r2SCAN predicts that Zr3Ta6C7 [#162] has a net spin moment of 0.0 μB/atom.
r2SCAN gives Ta5As4 [#87] a net spin moment of 0.0 μB/atom.
r2SCAN gives LiCa3FeO6 [#167] a net spin moment of 0.0 μB/atom.
r2SCANh predicts that Ca9Y2O12 [#12] has a net spin moment of 0.0 μB/atom.
r2SCAN+rVV10 gives CuIrTe4 [#14] a net spin moment of 0.0 μB/atom.
r2SCAN gives LiZr2TaC2S2 [#186] a net spin moment of 0.0 μB/atom.
r2SCAN gives Ni4ZnB4 [#71] a net spin moment of 0.0 μB/atom.
r2SCAN+rVV10 gives TlAgCd2Se4 [#31] a net spin moment of 0.0 μB/atom.
HSE06 gives KY3H4F6 [#225] a net spin moment of 0.0 μB/atom.
r2SCAN predicts that Mg2ThS4 [Pnma] has a net spin moment of 0.0 μB/atom.
LDA predicts that YGe3 [#63] has a net spin moment of 0.0 μB/atom.
r2SCAN predicts that Cu3PS4 [Pmn21] has a net spin moment of 0.0 μB/atom.
r2SCAN gives Nb12Sb7Te21 [#160] a net spin moment of 0.0 μB/atom.
r2SCAN+rVV10 gives Ge3SbN3S3 [P63] a net spin moment of 0.0 μB/atom.
r2SCAN+rVV10 predicts that Tl4AlBr3Cl4 [P63] has a net spin moment of 0.0 μB/atom.
r2SCAN predicts that K2BaGeTe4 [P-421c] has a net spin moment of 0.0 μB/atom.